Calculated properties

When the Y4Mg3Ru2(1 0 0) surface [P2/m, monoclinic] (terminated by Mg over Y and, on the other side, terminated by Y over Mg) is calculated with DFT-r2SCAN, the mean E_surf is 0.78 J/m² and the tensile surface stress averaged over both faces and all in-plane directions is 1.2 N/m.
When the calcium cyanamide(0 1 1) surface [Pnma, orthorhombic] (terminated by N over CaC) is calculated with DFT-r2SCAN, the surface energy σ is 0.52 J/m².
We ran r²SCAN with HSE06 band edges on Ag_In in silver indium sulfide [R-3m, rhombohedral] (remark: further charges may be stable) and found that its transition level ε(0/-) measured from the VBM is 0.25 eV, its transition level ε(0/-) measured down from the CBM is 0.66 eV, its transition level ε(-/2-) measured from the VBM is 0.37 eV and its transition level ε(-/2-) measured down from the CBM is 0.54 eV.
We ran DFT-HSE06 on a configurationally random alloy of Sr2Mg0.5Ca0.5WO6 [I4/m, tetragonal] (remark: The cell didn't keep the structure that is given, since the atoms of one kind of site moved 0.32 Å together, so its values are those of a distorted form) and found that its calculated E_gap is 4.59 eV.
We ran DFT-r2SCAN on the Pd2AuBi(1 1 0) surface [Fm-3m, cubic] (terminated by Pd2AuBi over Pd2AuBi) and found that its mean tensile surface stress (τ11 + τ22)/2 is 2.2 N/m.
When dilute-limit Au incorporation in LiMg2Ga [Fm-3m, cubic] is calculated with DFT-r2SCAN (remark: it replaces Ga), the solution energy at the solubility limit is -0.33 eV, the volume difference relative to the pure host is -4.0 Å³ per solute atom and the maximum binding energy between the solute and a neighbouring vacancy is -0.05 eV.
When the Mg3Ta2Al18(1 1 0) surface [Fd-3m, cubic] (terminated by Mg2TaAl4 over 3 Al) is calculated with DFT-r2SCAN, the work function Φ is 4.16 eV.
We ran DFT-r2SCAN on the (100) surface of V3Mn2Ru [P4/mmm] (ending in half a plane of V over Mn2Ru) and found that its mean tensile surface stress (τ11 + τ22)/2 is 1.5 N/m.